Computed values

crystal & space group & theory & result \\
\hline
tetragonal LuAsO₄ & I4₁/amd, no. 141 & DFT-HSE06 & net spin moment 0.00 Bohr magnetons per atom \\
triclinic WSBr₄ & P-1, no. 2 & DFT-PBE & net spin moment 0.00 Bohr magnetons per atom \\
tetragonal YRe₂Os₂B₄ & P-4, no. 81 & DFT-PBE & theoretical density 12.73 g/cm³; formation energy ΔEcp relative to the most competing phases 67 meV atom⁻¹; atomisation energy per atom 7.22 eV atom⁻¹; electronic density of states at the Fermi level N(EF) 0.48 per eV per atom \\
orthorhombic VBr₃ & Fddd, no. 70 & r²SCAN+U+rVV10 & net spin moment 0.00 Bohr magnetons per atom \\